Calculations on SnO₂(110) on a cubic CdSe(110) substrate with r2SCAN+rVV10 with HSE06 band edges yield a ΔEv (SnO₂ relative to CdSe) of -2.17 eV and a ΔEc (SnO₂ relative to CdSe) of -0.71 eV. Calculations on ZnSe(110) on a MgSiAs₂(110) substrate, fit 2 with r2SCAN+rVV10 with dielectric-dependent hybrid r2SCAN band edges (remark: this method missed its lab check) yield a ΔEv (ZnSe relative to MgSiAs₂) of -0.63 eV and a ΔEc (ZnSe relative to MgSiAs₂) of 0.15 eV. Calculations on Zr(10-10) grown on Ir₂Si(001) with r2SCAN+rVV10 yield an ideal work of separation (W_sep) of 5.71 J/m², a shortest nearest-neighbor distance across the interface of 2.54 Å and a work function of Zr minus that of Ir₂Si of -1.22 eV. Calculations on I4/mcm RbN3(001) on Imma Zn2SnO4(001) [spinel (100)] with r2SCAN+rVV10 yield an ideal work of separation (W_sep) of 1.05 J/m², a shortest nearest-neighbor distance across the interface of 2.30 Å and an interfacial dipole energy of -2.96 eV. With r2SCAN with HSE06 band edges, we obtain for Ga on InP(001) (remark: this method failed a lab check: a barrier's change between two contacts on one III–V crystal; this method failed a lab check: a barrier's change between two nitrides or other such compounds on Si or Ge) a barrier height ΦBn of 0.39 eV and a barrier height ΦBp of 0.95 eV. In experiments on Ga on InP, the Schottky barrier for electrons is 0.6 eV (single crystal, (110) face, n-type, clean UHV-cleaved surface, I-V). With r2SCAN+rVV10, we obtain for BaNbO₃(111) grown on Bi₂Te₃(0001) (remark: this method failed a lab check: work of separation) an ideal work of separation (W_sep) of 1.53 J/m². Calculations on Mo5Si3 on AlAs(110) with r2SCAN with HSE06 band edges (remark: this method failed its lab check) yield a barrier height ΦBn of 0.79 eV and a barrier height ΦBp of 1.20 eV. With r2SCAN with HSE06 band edges, we obtain for GaN(0001) contacted by YAs (remark: this method failed its lab check) a barrier height ΦBn of -0.08 eV and a barrier height ΦBp of 3.23 eV.